Calculated properties

- TiRu6Al5 in Cmmm, (010) surface, 19.0 Å film: HISS electronic density of states near the Fermi level (within about 0.2 eV) 0.426 states/eV per atom
- chalcopyrite AlCuS2 in I-42d: r2SCAN unit-cell parameter a 5.293 Å, c-axis length 10.47 Å, density 3.503 g/cm³, nearest-neighbor distance averaged over all atoms 2.272 Å, average distance between Al and its 4 nearest neighbours 2.261 Å; vs lab value: a = 5.323, c = 10.44 Å (chalcopyrite, 298 K), density = 3.47 g/cm³ (chalcopyrite)
- ZrRh5In4 in P4/mmm: PET-OMAD-S (machine-learned potential) (remark: without LO-TO splitting) top zone-centre optical mode 220 cm⁻¹
- CuCo3LaC in P6/mmm, substitutional boron impurity at the carbon site, substitution level 1/6: PET-OMAD-S (machine-learned potential) energy of substitution -0.24 eV
- ordered Ta0.625Nb0.375 in P4/mmm, (110)-oriented surface, film 9.3 angstroms in thickness: HSE06 (remark: doubtful: it includes the strain energy of another functional's geometry) surface energy σ 2.42 J/m²
- BaMgCu2 in R-3m: HSEsol electronic density of states near the Fermi level (within about 0.4 eV) 0.453 states/eV per atom
- RuTi4 in R-3m: PET-OMat-S (machine-learned potential) lowest zone-center optical phonon frequency (negative if imaginary) 158.7 cm⁻¹
- Hf6CN5 in R-3, neutral C-on-N antisite (site 2 of 3), 48-atom cell, from the pure elements: r2SCAN E_f 1.92 eV
- ZnCuRhLa in R3m, (11-20)-oriented surface, film 8.5 angstroms in thickness: r²SCAN+SOC electronic density of states near the Fermi level (within about 0.2 eV) 0.567 states/eV per atom
- Ba3Lu2O6 in I4/mmm, (101) surface, 8.4 Å film: WC electron affinity χ 0.87 eV
- Al11Ti5 in Pmm2, substitutional zinc impurity at the aluminum site (site 2 of 11), doped with 9.09% zinc: r2SCAN electronic density of states near the Fermi level (within about 0.4 eV) 0.703 states/eV per atom
- Au4Al3 in I4/mmm, (110) surface, 7.3 Å film: EAM (force field) surface energy σ 0.91 J/m²
- Cu2DySi2 in I4/mmm, (100)-oriented surface, film 3.9 angstroms in thickness: PBEsol+SOC surface energy σ 1.71 J/m²
- AuCuRb2Cl2Br4 in I4/mmm: HSE06 V/N 31.9 Å³/atom
- Hf2CN in I41/amd: r2SCAN unit-cell parameter a 4.577 Å, c-axis length 9.203 Å, density 13.20 g/cm³, nearest-neighbor distance averaged over all atoms 2.275 Å, smallest interatomic separation 2.271 Å
- K2RbP in Fm-3m, (110)-oriented surface, film 8.4 angstroms in thickness: HSE06 calculated E_g 0.51 eV
- WTiO4 in P21, (001) surface, 15.2 Å film: WC electron affinity χ 5.69 eV
- Al3B4N7 in R3m, C substituting for N (site 5 of 7), 4.76% C: PBEsol+D3(BJ) M_tot per cell 0.921 Bohr magnetons, largest local spin magnetic moment μ_spin 0.274 Bohr magnetons
- Ir2Y5, (001) film, approximately 7 Å thick, with Cu on the outermost Ir sites: HSE12+SOC calculated E_g 0.00 eV
- Cu5Mg in C2/m, (100)-oriented surface, film 15.5 angstroms in thickness: PBEsol surface energy σ 1.83 J/m²
- Au3Ag6In2, (001) film, about 10 Å thick (on the ordered crystal's own axes), with Co for the outermost Ag: HISS calculated E_g 0.00 eV
- AlIrTa in P-62m: PET-MAD-S 1.6 (machine-learned potential) lowest zone-center optical phonon frequency (negative if imaginary) 50.04 cm⁻¹
- SnSrBaO4 in Cmcm: r2SCAN formation energy per atom -2.65 eV atom⁻¹
- Ag2Pd6Pt in C2/m, (100)-oriented surface, film 16.6 angstroms in thickness: r2SCAN calculated E_g 0.00 eV
- ordered Si0.5Sn0.5 in Pnnm, (110)-oriented surface, d_slab = 9.8 Å, hydrogen termination: HSE06 calculated E_g 1.59 eV
- Rb3TeF in Pm-3m: HSE06 calculated maximum gap around the Fermi energy 3.035 eV, calculated energy gap between occupied and unoccupied states 3.035 eV
- Ta5W3 in Im-3m: r2SCAN V/N 17.1 Å³/atom
- D022 Pd3Nb in I4/mmm, substitutional germanium impurity at the palladium site (site 1 of 2), doped with 3.7% germanium: HSE06 electronic density of states near the Fermi level (within about 0.4 eV) 0.359 states/eV per atom
- ordered Ta0.5Nb1.5CN in P-6m2, (11-20)-oriented surface, film 7.5 angstroms in thickness: optB88-vdW electronic density of states near the Fermi level (within about 0.2 eV) 0.663 states/eV per atom
- Al2GaB3N6 in P31m: PBEsol electron effective mass 0.71 m_e
- C15 Cr2Nb: PBEsol electronic density of states near the Fermi level (within about 0.4 eV) 1.132 states/eV per atom
- NiRuSc2 in P4/mmm, (110)-oriented surface, film 9.0 angstroms in thickness: r2SCAN surface energy σ 1.93 J/m²